aqueous cleavage of the Si-N bond of Si(NH2)2F-NHSiH3 (a cluster model of silicon nitride) by H2O2 (keeping its O-O bond), 3 further explicit waters, etchant at 1 mol/L, associative path by r2SCAN-D4/SMD//B3LYP-D4 (remark: this method missed its lab check; in ωB97M-V/SMD it lies below a neighboring minimum, so is no barrier from that side) -> Gibbs energy of the third transition state relative to the separated reactants (2 H transfers, 25 °C) 20.3 kJ/mol, Gibbs energy of the fourth transition state relative to the separated reactants (H transfer, 25 °C) -28.1 kJ/mol, Gibbs energy of the sixth transition state relative to the separated reactants (H transfer, 25 °C) -33.6 kJ/mol
surface obtained by adding 13.5 F atoms per nm² to pristine Si(100) with tilted dimers in p(2×2) order, one impact of a neutral 25 eV Ar atom, incident along the normal, aimed at a point 0.1 Å from the middle of the widest gap between the top atoms, on a line that passes 1.44 Å from F 0.5 Å below the top and 0.89 Å from Si 3.5 Å below the top, slab at 0 K by RPBE on r2SCAN geometries (remark: not checked against measurements; a longer run might end differently; one trajectory, not a mean) -> lasting energy change (of the relaxed slab and whatever left it, at rest, over the untouched slab and the free projectile) 1.15 eV
Ti-doped tetragonal HfO₂ (P42/nmc) with 6.25% of the cation sites substituted, clamped to the polar phase's (111) plane at +2% biaxial strain, in its own lowest orientation, one quasi-random Hf30Ti2O64 cell by r2SCAN+rVV10 (remark: the tetragonal cell is distorted, and is tetragonal only on average) -> volume per cation site 33.22 Å³, mean in-plane stress (positive if tensile) 1.6 GPa
TiN (Fm-3m), interstitial Na by RPBE on r2SCAN geometries (remark: not checked against measurements) -> solution energy (against bulk Na) 9.76 eV
wurtzite AlN with Gd on 33.3% of the cation sites, (0001) film at +2% biaxial strain, one quasi-random Al32Gd16N48 cell, single domain by LDA (remark: not checked against measurements) -> piezoelectric constant e33 2.38 C/m², piezoelectric constant e31 -0.71 C/m², piezoelectric constant e15 -0.32 C/m², piezoelectric constant e31,f of a clamped film -2.02 C/m²
SiN(CH₃)₂ surface species on tetragonal MoSi₂(110) with Mo and Si in the outermost layer by rev-vdW-DF2 -> net Bader charge on the adsorbate -0.12 e, work function change on adsorption (one adsorbate per 1.25 nm²) -0.40 eV, highest harmonic wavenumber of the adsorbate 2994 cm-1
removal of one hydrogen atom from an isolated CH₂ClI molecule to leave CHClI by CCSD(T)//ωB97X-D3(BJ) (remark: not checked against measurements) -> bond dissociation energy at 0 K 4.07 eV
Ti(CH₃)₂/TiSi(210) (Si termination, lattice parameters b < c < a) by rev-vdW-DF2 (remark: this method missed its lab check) -> formation energy (against Ti(s), CH4(g) and H2(g)) 0.41 eV
TiSi2 (Fddd), free-standing 0.64 nm thick (001) film, with a the shortest axis and c the longest, 3 atomic layers, with 5.1 O atoms/nm² adsorbed in an ordered layer on the top face by r²SCAN (remark: this method missed its lab check on elements' work functions) -> work function (mean of the top and bottom faces) 4.34 eV
the gas-phase ion-pair formation e⁻ + Ir(MeCp)(C2H4)2 → Ir(C2H4)2⁺ + MeCp⁻ + e⁻ by B2GP-PLYP-D3(BJ)//ωB97X-D3(BJ) (remark: not checked against measurements; a ground state's spin is unsure) -> thermochemical threshold energy at 0 K 9.82 eV
hcp Ru(0001) / 2 atomic planes of bcc Ta(110) / hcp Ru(0001) junction, listed from the bottom up, matched at 11:9:11 surface cells, strained by up to 0.1%, each crystal's close-packed rows turned from the last one's by 5° then 5° by r²SCAN (remark: an idealized interface) -> net Bader charge per area of the lower Ru -5.4 e/nm², net Bader charge per area of the Ta 10.8 e/nm², net Bader charge per area of the upper Ru -5.4 e/nm²
4H-SiC (#186), P replacing Si complexed with a C vacancy, 4H polytype, charge 0, spin 1/2, on the quasi-cubic site of C and the quasi-cubic site of Si, about Cs symmetry, nucleus: P with 3 C at 1.85 to 1.86 Å, part of the defect, 3.13 Å from the atom with the most spin by HSE06 (remark: the isotropic part lacks core polarization) -> principal ³¹P hyperfine value (smallest in size) -13.3 MHz, principal ³¹P hyperfine value (middle in size) -20.9 MHz, principal ³¹P hyperfine value (largest in size) -31.3 MHz